tetragonal ordered Ba0.5Sr0.5TiO3 [P4mm, No. 99] by PW91 (remark: doubtful: it includes the strain energy of another functional's geometry) → formation energy -3.15 eV per atom
orthorhombic Gd-Fe-Tl compound Gd3FeTl10 [Pmmm, No. 47] by PBE+U → formation energy 0.07 eV per atom
cubic La2BiTiO6 (lanthanum bismuth titanium oxide) [Fm-3m, No. 225] by AM05 (remark: doubtful: it includes the strain energy of another functional's geometry) → formation energy -2.43 eV per atom
monoclinic Fe2OS [C2/m, No. 12] by SCAN (remark: doubtful: it includes the strain energy of another functional's geometry) → formation energy -0.76 eV per atom
monoclinic MnBiS3 (manganese bismuth sulfide) [C2/m, No. 12] by rev-vdW-DF2 → formation energy -0.47 eV per atom
trigonal HfZrTiN3 (hafnium zirconium titanium nitride) [P3m1, No. 156] by LDA (remark: doubtful: it includes the strain energy of another functional's geometry) → formation energy -2.13 eV per atom
rhombohedral Nb2CSi [R-3m, No. 166] by PBEsol → formation energy -0.50 eV per atom
Sc2Ta2Al3 [P6/mmm] by r2SCAN (remark: doubtful: it includes the strain energy of another functional's geometry) → formation energy -0.38 eV per atom
Sn2HfTiO6 [P4/mmm] by r2SCAN (remark: doubtful: it includes the strain energy of another functional's geometry) → formation energy -2.50 eV per atom
monoclinic ordered Hf0.25Zr0.25Ti0.5O2 [Cm, No. 8] by SevenNet-l3i5 (machine-learned potential) → formation energy -3.24 eV per atom
Y5GaN6 [P-6m2] by PBEsol → formation energy -1.44 eV per atom
orthorhombic GeSi2 [Imm2, No. 44] by LAK → formation energy 0.02 eV per atom